We ran PET-OMat-S (machine-learned potential) on Rh1 Ru3 (Imm2) and found that its B0 is 285 GPa.

We ran DFT-r2SCAN on a sheet of Bi1 Sb1 Te3 and found that its EA is 4.36 eV.

When N2 O1 Si1 Ti1 (Cm) is calculated with SevenNet-0+D3(BJ) (machine-learned potential), the average volume per atom is 13.1 Å^3/atom.

When Co1 Fe1 O2 (P4/mmm) is calculated with MACE-MPA-0 (machine-learned potential) (remark: not the ground state; without LO-TO splitting), the maximum zone-center phonon frequency (no LO-TO splitting) is 392 cm⁻¹.